First-principles data

DD-r2SCAN gives the As_{Si} defect in alpha-quartz SiO₂ (P3₂21, No. 154) (net magnetization 0 μB (q = +1), 1 μB (q = 0)) (remark: one charge is never the lowest (negative U); other motions may carry the capture; such barriers missed their lab check, and real ones can be far lower) an electron capture barrier from Marcus theory (initial charge state +1) of 0.13 eV.

DD-r2SCAN gives the S_{O} defect in monoclinic HfO₂ (P2₁/c, No. 14) (O site surrounded by 3 Hf atoms averaging 2.08 Å away, m_tot(q = +8) = 0 μB, m_tot(q = +7) = 1 μB) (remark: it has rearranged away from the named sites; the same atoms are lower as another defect; one charge is never the lowest (negative U); an unsure charge correction; the carrier changes its orbital on the way; one vibration describes it poorly; such barriers missed their lab check, and real ones can be far lower) an electron capture barrier from Marcus theory (initial charge state +8) of 0.27 eV.